With DFT-r2SCAN, we obtain for the (10-11) face of rhombohedral Co<sub>2</sub>AuSn<sub>4</sub> [R-3m] (10.7 Å slab) a density of states within about 0.2 eV of the Fermi level of 0.716 states/eV per atom.
With DFT-r2SCAN, we obtain for lead replacing indium in orthorhombic Mg<sub>3</sub>Au<sub>2</sub>In [Pmc2<sub>1</sub>] (substitution level 1/4) a density of states within about 0.4 eV of the Fermi level of 0.285 states/eV per atom.